Calculated properties

Cu2CdGeS4 (space group I-42m) by PET-MAD-S 1.6 (machine-learned potential) -> elastic constant C44 36.61 GPa, isotropic Poisson ratio (VRH) 0.338, polycrystalline longitudinal sound velocity 4.779 km/s, transverse sound velocity vt of the polycrystalline aggregate 2.364 km/s, elastic-constant Debye temperature TD 292.1 K
monoclinic Rb4Sn3GeSb2Bi2 (space group Cm) by r2SCAN -> transverse sound velocity vt of the polycrystalline aggregate 1.640 km/s, elastic-constant Debye temperature TD 160.0 K
tetragonal AlLiI4 (space group I-4) by HSE06 (remark: without LO-TO splitting) -> highest-frequency Γ mode without LO–TO splitting 340 cm-1
monoclinic SnO2 (space group C2/m) by TPSSh -> calculated E_gap 2.79 eV [measured: SnO2 (P42/mnm): band gap 3.6 eV (n-type)]
triclinic Al2MgSeS2Te (space group P1) by mBJ (remark: doubtful) -> harmonic average of the effective mass of holes over crystal directions 1.232 mₑ
MgLuZn (space group P-62m), on the lattice of MgLaZn by PET-OMat-S (machine-learned potential) (remark: without LO-TO splitting) -> highest-frequency Γ mode without LO–TO splitting 207 cm-1
tetragonal ordered PbS0.4Se0.6 (space group I4/mmm) by LDA -> enthalpy of formation -0.58 eV/atom
monoclinic AcLaLi4K2As4 (space group C2/m) by PET-MAD-S 1.6 (machine-learned potential) -> enthalpy of formation -1.07 eV/atom
tetragonal Cu2Pd3V (space group P4/mmm) by r2SCAN -> (ρλ)_c 14.60 10⁻¹⁶ Ω m²
cubic AlCuYCa (space group F-43m), in the CaYCuGa lattice by HSE06 -> calculated E_gap 0.00 eV
hexagonal Sn3Ag2Ca (space group P6/mmm), in the BaAg2Sn3 lattice by PBEsol -> DOS near EF (about ±0.2 eV) 0.406 states/eV per atom
orthorhombic Sn4SrSe5 (space group Immm) by vdW-DF2 -> enthalpy of formation -0.82 eV/atom
tetragonal PtTa7 (space group I4/mmm), -1.5% axial strain in the [100] direction by r2SCAN -> lowest Γ-point phonon frequency excluding acoustic modes (imaginary reported as negative) 99.75 cm-1
rhombohedral Mg2PH (space group R-3m) by PBEsol -> cell volume per atom 20.3 Å³ per atom
orthorhombic AuCuPd2V6 (space group Amm2), -2% axial strain in the [001] direction by r2SCAN -> maximum first-shell Cu–neighbour separation r_max 3.133 angstrom, average transverse strain 0.841 %
rhombohedral RbK3SeTe (space group R3m) by LDA -> cell volume per atom 39.3 Å³ per atom